DFT results

With B3LYP-D4/C-PCM with no outer waters, we obtain for aqueous-phase [Zr(H3SiO4)(OH)(H2O)6]2+ (dodecahedral, singlet, ligand bound by 1 O, protonated at O ×3; ligand, in any protonation state: silicate) a bond length from Zr to the ligand's O of 2.005 Å, a bond length from Zr to hydroxide of 1.994 Å, a shortest bond length from Zr to water of 2.298 Å and a longest bond length from Zr to water of 2.371 Å.